DFT results

Cs2SiS3 in C2/m, No. 12, -2.25% strain applied along the [010] axis by SCAN0 -> calculated Eg 4.96 eV
Na2LaBiS4 in P2/m by DD-r2SCANH -> calculated Eg 3.01 eV
Ca3Ga2As4 in C2/c, No. 15 by DFT (r2SCAN) -> calculated Eg 0.96 eV
Pb3ZnSeTe3 in Pm, No. 6 by HSE03 -> calculated Eg 0.67 eV
SrAgO2 in C2/m, No. 12, +1.2% strain applied along the [001] axis by hybrid DFT (HSE06) -> calculated Eg 1.53 eV
ZnHgTi2O6 in R3, No. 146 by AM05 -> calculated Eg 2.39 eV
NaNbO3 in P4mm, No. 99 by M06-SX -> calculated Eg 3.79 eV [experiment: NaNbO3 (Pbcm): band gap 3.4 eV (approximate typical value)]
Ta7Pt in I4/mmm, No. 139 by DFT-LDA -> calculated Eg 0.00 eV
Na4H2O2BrCl in Pm, No. 6, -1% strain applied along the [010] axis by DFT (r2SCAN) -> calculated Eg 4.33 eV
GaAl3AsSb3 in Amm2, No. 38, at 1 GPa by PBE0 -> calculated Eg 1.21 eV
TlSbTeO6 in P312 by hybrid DFT (HSE06) -> calculated Eg 3.30 eV
HfAg2Zn in Fm-3m, No. 225 by DFT-LDA -> calculated Eg 0.00 eV
Mg2GeO4 in Fddd, No. 70 by hybrid DFT (HSE06) -> calculated Eg 4.99 eV [experiment: Mg2GeO4 (spinel, Fd-3m): optical gap 5.1 eV (film, spectroscopic ellipsometry)]
NaErO2 in I4_1/amd, No. 141 by hybrid DFT (HSE06) (remark: doubtful) -> calculated Eg 5.26 eV
Ba2PdPtH8 in C2/m by DD-RSH-CAM -> calculated Eg 3.58 eV
Na4SrAs2 in R-3m by hybrid DFT (HSE06) -> calculated Eg 1.09 eV